MgHf2C (R3m) by SevenNet-0 (machine-learned potential) → modulus of rigidity (Hill average) 33.38 GPa, Hill-averaged Young's modulus 89.18 GPa, single-crystal elastic constant C11 170.0 GPa, single-crystal elastic constant C12 66.48 GPa, single-crystal elastic constant C13 55.31 GPa, single-crystal elastic constant C33 130.4 GPa